Simulation summary

compound & space group & system & method & remark & result \\
\hline
monoclinic Ba$_{2}$N$_{2}$Cl & C2/c & - & HSE06 hybrid DFT & - & calculated band gap 0.00 eV \\
orthorhombic Mo$_{12}$PtGe$_{3}$ & Pmmm & tin incorporated on the germanium sublattice (site 2 of 2), 1/6 substitution & r2SCAN+SOC & doubtful: it includes the strain energy of another functional's geometry & substitution energy 0.98 eV \\
hexagonal Mg$_{2}$NiSi & P6$_{3}$/mmc & (11-20) slab, 4.1 Å thin film & HSE06 hybrid DFT & - & density of states within about 0.2 eV of the Fermi level 0.336 states/eV per atom \\
orthorhombic In$_{2}$Bi$_{2}$S$_{2}$SeTe$_{3}$ & Imm2 & - & SOGGA & doubtful: it includes the strain energy of another functional's geometry & energy of mixing from In4S2SeTe3 and Bi4S2SeTe3 in the Imm2 structure 21.69 meV/atom \\
monoclinic Zr$_{4}$Pd$_{4}$SnGeSi$_{2}$ & Pm & - & r2SCAN+rVV10 & - & volume 19.3 Å³ per atom \\
SrNiCuSi & P-6m2 & - & HSE06 hybrid DFT & doubtful: it includes the strain energy of another functional's geometry & formation energy -0.38 eV per atom \\
Rb2Au6SnSi & R3m & - & HSEsol & doubtful: the gap is so narrow that the bands may be crossed or inverted & calculated band gap 0.10 eV \\
rhombohedral Y$_{2}$SnN & R-3m & - & vdW-DF-cx & - & density of states within about 0.4 eV of the Fermi level 0.308 states/eV per atom \\
monoclinic Au$_{4}$Cu$_{2}$Zn$_{3}$ & C2/m & (010) slab, 7.6 Å thin film & DFT (PBEsol) & - & surface energy 1.36 J/m² \\
hexagonal VW$_{2}$CN$_{2}$ & P-6m2 & (11-20) slab, 7.1 Å thin film & optB88-vdW & - & work function 4.51 eV \\
cubic ZrRuFeSn & P-43m & - & AM05 & doubtful: it includes the strain energy of another functional's geometry & formation energy -0.44 eV per atom \\
monoclinic Ag$_{5}$Cu & Cm & (010) slab, 7.1 Å thin film & r2SCAN meta-GGA & - & mean distance to the nearest neighbour 2.687 Å; distance between the film's outermost nuclei 5.754 Å; shortest distance between two atoms 2.454 Å \\
VCr2Pt8 & Immm & (001) surface, 17.3 Å film & DFT (PBEsol) & - & magnetic moment 0.47 μB per atom \\
rhombohedral Ti$_{2}$Al$_{2}$Hf$_{2}$C$_{5}$ & R-3m & boron incorporated on the carbon sublattice (5-fold site), 1/15 substitution & MACE-MPA-0 (machine-learned potential) & - & substitution energy 2.00 eV \\
orthorhombic PbSnSe$_{2}$ & Cmmm & - & PET-OMAD-S (machine-learned potential) & - & formation energy -0.48 eV per atom \\
orthorhombic ScPdAg & Cmcm & neutral scandium monovacancy, supercell of 36 atoms & r2SCAN meta-GGA & - & density of states within about 0.4 eV of the Fermi level 0.458 states/eV per atom \\